Simulation summary

We ran r²SCAN+rVV10 on ZnAl2I8 in C2/m and found that its mean Bader charge (Zn) is 0.90 e, its mean Bader charge (Al) is 2.19 e and its mean Bader charge (I) is -0.66 e.
We ran r2SCAN on Sc3IrZn in Cmcm and found that its mean Bader basin volume (Sc) is 13.4 Å³, its mean Bader basin volume (Ir) is 33.0 Å³ and its mean Bader basin volume (Zn) is 22.6 Å³.
When V2O5 in Cc is calculated with r2SCAN, the hole mass (at 31° from c) is 1.9 m_e, the hole mass (along b) is 2.8 m_e and the hole mass (at 31° from the normal to the bc plane) is 3.6 m_e.
We ran r²SCAN+U on CoGaAlO4 in P4_1 and found that its electron density of states mass is 0.35 m_e, its effective density of conduction states at 300 K is 5.2e+18 per cm³, its distance to the next conduction band of its spin is 0.22 eV, its hole mass is 32 m_e, its hole density of states mass is 21 m_e and its effective density of valence states at 300 K is 2.4e+21 per cm³.
We ran r²SCAN shifted to the HSE06 gap with spin–orbit coupling on Na5IBr4 in I4/mmm and found that its onset of direct absorption at 1 per μm is 4.92 eV, its calculated onset above band gap is 0.25 eV, its onset of direct absorption at 10 per μm is 6.11 eV, its direct absorption at 589 nm is 0.00 per μm and its efficiency of an ideal solar cell 0.5 μm thick by direct absorption is 0.0 %.
We ran r²SCAN+rVV10 on C6H7N3OS in P-1 and found that its calculated band gap is 2.37 eV.
We ran HSE06 on YTiF6 in Immm and found that its sizes of the largest moments within atomic spheres (Ti) is 0.73 μB.
When LaY5Se6 in C2/m is calculated with r2SCAN, the resistivity times mean free path along worst axis is 13.6 ×10⁻¹⁶ Ω m².
We ran r²SCAN+rVV10 shifted to the HSE06 gap on CaLaAgTeSe2 in Cmcm and found that its refractive index at long wavelengths is 2.66, its electronic permittivity is 7.07, its refractive index at 589 nm is 2.96, its birefringence at long wavelengths is 0.037, its birefringence at 589 nm is 0.058 and its onset of direct absorption at 1 per μm is 2.43 eV.
We ran r2SCAN on TbAl in Pbcm and found that its nearest neighbours (Al–Al) is 2.72 Å and its nearest neighbours (Tb–Al) is 3.07 Å.
We ran r2SCAN on YbNi2B2C in I4/mmm and found that its absorption of a small sphere in water (400 to 700 nm) is 18 μm²/μm³ and its absorption of a small sphere in water (700 to 1350 nm) is 5.4 μm²/μm³.
When Cs2HoYSe4 in P2/m is calculated with r²SCAN+rVV10, the electrons per atom (filled shells, Cs 5p) is 6.0, the band centre from the valence band top (filled shells, Cs 5p) is -8.32 eV, the electrons per atom (filled shells, Ho 5d) is 1.8, the electrons per atom (filled shells, Y 4d) is 1.7, the electrons per atom (filled shells, Se 4p) is 4.9 and the band centre from the valence band top (filled shells, Se 4p) is -1.51 eV.
When antiperovskite Dy3AlC is calculated with r2SCAN, the interband ε2 (3 eV) is 15 and the interband ε2 (5 eV) is 6.2.
We ran r²SCAN+rVV10 on C6H4ClIO in P2_1/c and found that its mean Bader basin volume (C) is 10.6 Å³, its mean Bader basin volume (H) is 5.3 Å³, its mean Bader basin volume (O) is 15.3 Å³, its mean Bader basin volume (I) is 43.8 Å³ and its mean Bader basin volume (Cl) is 31.0 Å³.
When Li2MgGeO4 in Pmn21 is calculated with r2SCAN, the mean Bader basin volume (Li) is 3.0 Å³, the mean Bader basin volume (Mg) is 5.1 Å³, the mean Bader basin volume (Ge) is 7.8 Å³ and the mean Bader basin volume (O) is 16.7 Å³.
When Y3BiS6 in R-3 is calculated with r²SCAN shifted to the HSE06 gap with spin–orbit coupling, the refractive index at 589 nm (across c) is 2.91 and the refractive index at 589 nm (along c) is 2.83.
When TaMo3 in Imma is calculated with r2SCAN, the field gradient Vzz (Ta) is 2.01 ×10²¹ V/m², the field gradient's asymmetry (Ta) is 0.44, the quadrupole coupling size (Ta) is 154 MHz and the highest NQR line (Ta) is 32.3 MHz.
When CrMoO4 in C2/c is calculated with r²SCAN+U, the volume is 12.0 Å³/atom.
We ran r2SCAN on Hf4Nb2Al3C3 in C2/c and found that its field gradient Vzz (Nb) is 3.79 ×10²¹ V/m², its field gradient's asymmetry (Nb) is 0.32, its quadrupole coupling size (Nb) is 29.3 MHz and its highest NQR line (Nb) is 4.85 MHz.
When Ti4V(PO4)6 in R-3 is calculated with r²SCAN+U, the other spins edge below the valence band top is 1.83 eV and the other spins edge above the conduction band bottom is 0.04 eV.
We ran r2SCAN on Ba2Rh4Sn3Bi in P-4m2 and found that its nearest neighbours (Rh–Sn) is 2.68 Å, its nearest neighbours (Rh–Bi) is 2.74 Å and its nearest neighbours (Ba–Rh) is 3.50 Å.
When DyV6Sn6 in P6/mmm is calculated with r2SCAN, the states at Fermi level with spin-orbit coupling is 0.31 per eV per atom.
When lanthanum trialuminide in P6_3/mmc is calculated with r2SCAN, the unscreened plasma energy of free electrons is 3.33 eV, the least unscreened plasma energy over polarisations is 3.13 eV, the lowest plasmon is 13.43 eV, the plasmonic quality −ε1/ε2 at 633 nm is 0.43, the sunlight absorbed by an opaque piece is 31 % and the daylight through a 10 nm film is 18 %.
When C30H28B2N2O4 in P-1 is calculated with HSE06, the calculated least direct gap is 3.38 eV and the calculated band gap with spin-orbit coupling is 3.35 eV.